Computed values

1. Ca2Rh3Pt in R-3m: hybrid DFT (HSE06) density of states within about 0.2 eV of the Fermi level 0.377 states/eV per atom
2. Pt2Si3 in P-3m1: AM05 volume 15.6 Å³ per atom
3. Au2AgSn4 in R-3m, on the lattice of Pt2AgSn4: DFT (r2SCAN) mean distance to the nearest neighbour 2.756 Å, mean distance from the Au site to its 8 nearest neighbours 2.809 Å
4. Ru2IrO6 in P-3m1, -1.6% biaxial strain in the (0001) plane: MACE-MPA-0 (machine-learned potential) energy relative to the unstrained cell 6.021 meV/atom, mean in-plane stress, positive in tension -6.228 GPa
5. ZrNb2Mn in P4/mmm: vdW-DF2 bulk modulus 142 GPa
6. Na2Ta2Se3S in P3m1, +2% biaxial strain in the (0001) plane, other dimensions held: DFT (r2SCAN) mean electron effective mass 0.57 electron masses
7. HfZr2CoNi2Al3 in Amm2, +2% biaxial strain in the (001) plane: SOGGA volume 15.6 Å³ per atom
8. MgZn4O5 in Immm, -1% biaxial strain in the (001) plane: MACE-MPA-0+D3(BJ) (machine-learned potential) energy relative to the unstrained cell 1.973 meV/atom, mean in-plane stress, positive in tension -3.227 GPa
9. PbGe2SeTe2 in I4/mmm: DFT (r2SCAN) formation energy -0.19 eV per atom
10. Cu2CdHfSe4 in I-42m: hybrid DFT (HSE06) volume 24.8 Å³ per atom
11. Mg4S2SeTe in P3m1: DFT (PBEsol) volume 25.8 Å³ per atom
12. Cs2BaPb2Te4 in C2/m, +1.2% shear strain between [001] and [010]: GW (G0W0 from HSE06) theoretical band gap 1.68 eV